Calculated properties

- FePtPdNi (No. 47): GGA-PBE maximum first-shell bond length around palladium 2.728 Å
- PdNiSi2 (Pmc21), +1% uniaxial strain along [001]: GGA-PBEsol maximum first-shell bond length around palladium 2.811 Å, mean ε_trans -0.326 %
- RuPdGe₂ (No. 31), -0.75% biaxial strain in the (100) plane: r²SCAN maximum first-shell bond length around palladium 2.581 Å, out-of-plane strain ε_⊥ for the (100) orientation 0.851 %